Simulation summary

## P–Pb pair (neutral atoms, isolated), lowest electronic state found, spin-unrestricted
scalar-relativistic r2SCAN results
N_α − N_β at R = 2.2 Å: 1

## C–K pair (neutral atoms, isolated), lowest electronic state found, spin-unrestricted
scalar-relativistic r2SCAN results
N_α − N_β at R = 1.4 Å: 1
N_α − N_β at R = 1.5 Å: 1
N_α − N_β at R = 1.6 Å: 1
N_α − N_β at R = 1.8 Å: 3
N_α − N_β at R = 2 Å: 3
N_α − N_β at R = 2.2 Å: 3